First-principles data

PET-OMat-S (machine-learned potential) gives In incorporated on the Hg sublattice (In(Hg)) in mercury sulfide [P42/mnm, #136] (1 in every 16 substituted) a substitution energy of -1.1 eV.
HISS+SOC gives the (010) surface of Y2ScZr3N6 [C2/m] (9.8 Å film) a density of states within about 0.2 eV of the Fermi level of 0.356 states/eV per atom.
r²SCAN predicts that the (10-11) facet of Ni6Ga8Al [R-3, #148] (11.1 Å thin film) has a work function of 4.6 eV.
HSE gives Ni6HfGe4 [P-6m2] a density of states within about 0.4 eV of the Fermi level of 0.350 states/eV per atom.
PBEsol+SOC predicts that ScTiCo2 [P4/mmm, #123] has a density of states within about 0.2 eV of the Fermi level of 0.632 states/eV per atom, a largest spin moment on one atom of 0.747 μB and a largest orbital moment on one atom, in size of 0.034 μB.
GGA-PBEsol gives a neutral Cu-on-Si antisite defect (Cu(Si)) (4-fold site) in Ca2Pt4CuSi3 [P-4m2, #115] (simulation box of 30 atoms) a density of states within about 0.4 eV of the Fermi level of 0.481 states/eV per atom.
PBEsol+DMFT predicts that a (001) slab of Fe4Zn3 (~10 Å thick ({100} of the parent cubic lattice), outermost Zn replaced by Hg) has a largest lasting moment of a d shell in the paramagnet of 1.659 μB, a largest instantaneous moment of a d shell of 2.277 μB and a mass enhancement of the quasiparticles of 3.652.
r2SCAN+SOC gives the (100) facet of Ba4Sr2Ca3 [C2/m, #12] (9.4 Å thin film) a theoretical band gap of 0.0 eV.
HSE predicts that Bi incorporated on the S sublattice (Bi(S)) in Na2HSI [P-1, #2] (1 in every 6 substituted) (remark: doubtful: the result may have an error that comes from the set-up or the analysis) has a largest spin moment on one atom of 0.057 μB.
r²SCAN gives a neutral vacant Co site (Va(Co)) in Mg2Co3Ga [R-3m, #166] (simulation box of 24 atoms) a density of states within about 0.4 eV of the Fermi level of 0.470 states/eV per atom, a spin polarisation near the Fermi level of -30.93 %, a net spin moment of the cell of 15.86 μB and a largest spin moment on one atom of 1.735 μB.
GGA-PBEsol predicts that Li3Al2GaO6 [C2/m, #12] has a static dielectric constant of 13.
r2SCAN+rVV10 predicts that a neutral vacant Mo site (Va(Mo)) (site 3 of 3) in W4Mo3CrC8 [Amm2, #38] (simulation box of 32 atoms) has a density of states within about 0.4 eV of the Fermi level of 0.287 states/eV per atom.
rVV10 gives a two-dimensional structure of DySI [Pmmn, #59] (number of layers: 1) (remark: not the ground state) an ionization potential of 6.4 eV.
r2SCAN+rVV10 gives H4FeO2Br2 [C2/m, #12] a theoretical widest gap near the Fermi level of 0.982 eV and a theoretical gap between filled and empty levels of 0.783 eV.
r2SCAN+D3(BJ)-ATM gives calcium silicon nitride [I-42d, #122] an electron effective mass of 1.36 m_e.
GGA-PBEsol gives the (10-10) facet of Ti6BP2 [P-62m, #189] (22.6 Å thin film) a surface energy of 2.5 J/m2.
BEEF-vdW predicts that the (11-20) facet of La2YSc [R3m, #160] (3.5 Å thin film) has a work function of 2.9 eV.
r²SCAN gives Cd substituting for Cu in Cu [Fm-3m] (1 in 27) (remark: doubtful) a density of states within about 0.4 eV of the Fermi level of 0.261 states/eV per atom.
r²SCAN predicts that Ba2MgBi2 [Cmc21, #36] has a volume of 41 Å³/atom.
LDA predicts that Bi substituting for Sb in BaSbAs2 [C2/m] (1 in 8) has a density of states within about 0.4 eV of the Fermi level of 0.157 states/eV per atom.
TASK predicts that a two-dimensional structure of CaTlBr3 [P21/m, #11] (number of layers: 1) (remark: doubtful) has an electron effective mass of 2.05 m_e.
HSE gives the (100) surface of Fe3Ir [Pmmn] (8.0 Å film) (remark: doubtful: it includes the strain energy of another functional's geometry) a surface energy of 1.2 J/m2.
r²SCAN predicts that the (010) facet of BaTeI [Immm, #71] (9.7 Å thin film) has an electron affinity of 3.4 eV.
GAM gives scandium arsenate [Cmcm, #63] a bulk modulus of 79 GPa.
PBEsol+DMFT predicts that a (001) slab of AgSnMnTe3 (thickness t ≈ 9 Å (ordered-cell indices), Se substitution at the outermost Te sites) has a largest lasting moment of a d shell in the paramagnet of 4.400 μB and a largest instantaneous moment of a d shell of 4.474 μB.
SevenNet-l3i5 (machine-learned potential) gives a neutral vacant Cr site (Va(Cr)) (site 2 of 2) in Cr2Ti2NbN5 [I4mm, #107] (50-atom host supercell, chemical potentials taken from the elemental phases) (remark: not the ground state) a formation energy of 0.8 eV.
rVV10 predicts that ordered InGaSe2.5Te0.5 [Cm, #8] has a formation energy of -0.4 eV/atom.
GGA-PBEsol predicts that the (101) facet of Rb2PdBr4Cl2 [I4/mmm, #139] (5.9 Å thin film) has an electron affinity of 5.2 eV.
rVV10 predicts that a neutral vacant Se site (Va(Se)) (next to 2 Hf and 1 Zr) in ordered Hf0.5Zr0.5Se1.5Te0.5 [C2/m, #12] (simulation box of 36 atoms) (remark: doubtful) has a net spin moment of the cell of 0.166 μB and a largest spin moment on one atom of 0.019 μB.
r²SCAN predicts that the (010) surface of CoPt2Ni3 [Cm] (7.9 Å film) has a density of states within about 0.2 eV of the Fermi level of 0.800 states/eV per atom, a spin polarisation near the Fermi level of -67.54 % and a largest spin moment on one atom of 2.201 μB.
GGA-PBEsol predicts that the (110) facet of Mn5FeCo4 [P4/mmm, #123] (7.9 Å thin film) (remark: doubtful) has a density of states within about 0.2 eV of the Fermi level of 1.070 states/eV per atom, a spin polarisation near the Fermi level of 30.26 % and a largest spin moment on one atom of 3.185 μB.
GGA-PBEsol predicts that a neutral Ga vacancy (next to 1 As, 2 P and 1 Sb) in Ga8P6AsSb [Amm2] (32-atom cell) has a theoretical gap between filled and empty levels of 0.000 eV.